Measurements on CoF3 (hexagonal, R-3c) find a density of 3.88 g/cm³. Calculations on monoclinic cobalt fluoride (CoF$_{3}$) (No. 14) with r²SCAN+U yield a density of 3.90 g/cm³.
Calculations on rhombohedral lead palladium fluoride (PbPdF$_{6}$) (No. 148) with DFT-r2SCAN yield a density of 6.85 g/cm³, an energy above competing phases of -44 meV/atom and a cohesive energy of 3.47 eV/atom.
Calculations on tetragonal intermetallic Cd$_{4}$SnBi$_{4}$ (No. 82) with DFT-r2SCAN yield a volume of 42.8 Å³ per atom.
Calculations on orthorhombic U$_{4}$As$_{3}$N$_{4}$ (No. 38) with DFT-r2SCAN yield a net moment of 0.54 μB per atom.
With DFT-PBE, we obtain for tetragonal rubidium sodium oxide (RbNaO) (No. 129) a shear modulus of 12.8 GPa and a Young's modulus of 34 GPa.
Calculations on monoclinic titanium nickel germanide (Ti$_{6}$Ni$_{7}$Ge$_{6}$) (No. 8) (no spin) with DFT-PBE yield an energy of formation of -0.63 eV per atom.
With DFT-r2SCAN, we obtain for ThRhH5 (P21) a volume of 9.5 Å³ per atom.
Calculations on FeSi2 (C2/m) with DFT-r2SCAN yield a net moment of 0.04 μB per atom.